Simulation summary

Crystal	System	Theory	Remark	IAO-derived net atomic charge q(Si) in the ground state [e]
HfO<sub>2</sub>/Si(001) interface	Si atom (bonded to 3 Si at 2.31 to 2.33 Å; 4.0 Å from the defect's centre; 4.5 Å into the Si from the interface) at a Si vacancy (charge -1; spin moment 1 μB; 4.6 Å into the Si from the interface) in a stack	hybrid DFT (HSE06)	one small model of the interface; atoms move off their sites	-0.06
nitrided SiO2 on Si(001)	Si atom (bonded to 3 O at 1.61 to 1.62 Å and 1 N at 1.73 Å; 2.1 Å from the defect's centre; 1.7 Å into the amorphous SiO2 from the interface) at an N dangling bond (backed by two Si) with added F (charge 0; 2.1 Å into the amorphous SiO2 from the interface) in a stack	hybrid DFT (HSE06)	one small model of the interface	1.75
HfO<sub>2</sub>/SiO<sub>2</sub> bilayer on (001)-oriented Si<sub>0.75</sub>Ge<sub>0.25</sub> epitaxially strained to the Si lattice	Si atom (bonded to 2 O at 1.64 to 1.67 Å and 2 Si at 2.34 to 2.39 Å; bonded to the added O; 0.4 Å into the Si0.75Ge0.25 from the Si0.75Ge0.25/SiO2 interface at the channel's upper face) at an O vacancy with added H and OH (charge 0; 0.2 Å into the amorphous SiO2 from the Si0.75Ge0.25/SiO2 interface at the channel's upper face) in a stack	hybrid DFT (HSE06)	one small model of the interface; the alloy is an ordered stand-in	1.05